formula; space group; theory; formation energy per atom [eV/atom]
FeB2; No. 59; DFT-PBEsol; -0.3